Calculations on Pb substituting for Sc (Pb$_\text{Sc}$) in ScGeTaO$_{6}$ (space group P4$_{2}$nm) (1 in 4) with DFT-HSE06 (remark: doubtful: the k-mesh, or the interpolation on it, may be too coarse) yield a net spin moment of the cell of 0.000 μB and a largest spin moment on one atom of 0.000 μB.